dicobalt carbide (Co₂C) in Pnnm, under uniaxial strain of -1.2% in the [100] direction by MACE-MPA-0 (machine-learned potential) → frequency of the lowest Γ-point optical mode (negative values denote imaginary frequencies) 92.13 cm^-1
RbInS2 in R-3m by AM05 → electron band mass 0.21 m_e
Nb₄Cr in R3̄m by RPA@r²SCAN → formation energy 0.0 eV per atom
cooperite (platinum(II) sulfide) by r²SCAN (remark: without LO-TO splitting) → maximum zone-center phonon frequency (no LO-TO splitting) 474 cm^-1
H₂HgF₄ in C2/m by optB88-vdW → computed energy band gap 2.6 eV
Rb₂CdF₂Cl₂ in I4/mmm, at p = 1.5 GPa by PET-MAD-S 1.6+D3(BJ) (machine-learned potential) (remark: without LO-TO splitting) → maximum zone-center phonon frequency (no LO-TO splitting) 372 cm^-1
Mg2La2Ag3AuGa2 in C2 by HSE06 → N(E) within ~0.2 eV of E_F 0.521 states/eV per atom
Mo2VSi6 in C222 by HSE06 (remark: doubtful: it includes the strain energy of another functional's geometry) → formation energy -0.5 eV per atom